First-principles data

Calculations on In-Sn-Hf-O glass (cation ratio In:Sn:Hf = 75:15:10) with r2SCAN+rVV10 (remark: a learned potential made the glass) yield a density of 6.994 g/cm³, a Young's modulus of 105.307 GPa, a mean coordination of the cations of 5.688, a mean bond length of 2.133 Å and a formation energy of -1.980 eV/atom.
With a learned potential, we obtain for amorphous Si95Ti5 oxynitride with 16% N a density of 2.432 g/cm³, a number density of 71.877 atoms/nm³ and a mean coordination of the cations of 4.017.
Calculations on (Hf0.59Si0.41)O2 glass with r2SCAN+rVV10 (remark: a learned potential made the glass; this method failed its lab check; its conductivities tend to be low) yield a Allen-Feldman thermal conductivity (600 K) of 0.752 W/(m K).
Calculations on Sn incorporated on the La site (SnLa) in La2O3 glass with HSE06 (remark: this method failed its lab check; a learned potential made the glass) yield a standard deviation over sites of the transition level above valence band (+1/0) of 0.37 eV, a standard deviation over sites of the transition level above valence band (0/-1) of 0.29 eV and a standard deviation over sites of the transition level above valence band (+1/-1) of 0.30 eV.